| compound | symmetry | case | theory | volume [Å³/atom] |
|---|---|---|---|---|
| HgSn<sub>3</sub>Pb<sub>2</sub>Te<sub>6</sub> | C2/m | -1.6% uniaxial strain along [010] | PET-MAD-S 1.6 (machine-learned potential) | 32.7 |
| AuRuP | F-43m | - | MS1 | 15.1 |